First-principles data

compound; symmetry; case; functional; remark; result
W; Im-3m; randomly placed I atoms on W sites, mean over directions with stationary atoms, 6.0 defects for every 100 sites of the host lattice; r2SCAN + Kubo-Greenwood on PBEsol geometries; spin-orbit coupling, which is left out, would probably raise it; "residual electrical resistivity 60.6 micro-ohm cm; residual electrical resistivity normalized by defect concentration 10 μΩ cm per % of sites"
Ti45B30N25 in amorphous form; -; melt-quench model, fixed atomic positions; PBEsol + Kubo-Greenwood; "the same calculation in r2SCAN missed its lab check on glasses; some light atoms bonded to each other; a learned potential made the glass"; ρ0 222 micro-ohm cm
Ru2Al3; I4/mmm; antisite disorder, chemical long-range order 0.75 (1 ordered, 0 random), started with aligned moments, no lattice vibrations, averaged over all directions, both spin channels combined as parallel resistors; PBEsol + Kubo-Greenwood; "not checked against measurements; spin mixing could raise it; the true value may be far higher, owing to localization; relaxed without spin"; residual electrical resistivity 291 micro-ohm cm
Ir; Fm-3m; randomly placed Mg atoms on Ir sites, mean over directions with stationary atoms, 5.8 defects for every 100 sites of the host lattice; r2SCAN + Kubo-Greenwood on PBEsol geometries; spin-orbit coupling, which is left out, would probably raise it; "residual electrical resistivity 24.9 micro-ohm cm; residual electrical resistivity normalized by defect concentration 4.3 μΩ cm per % of sites"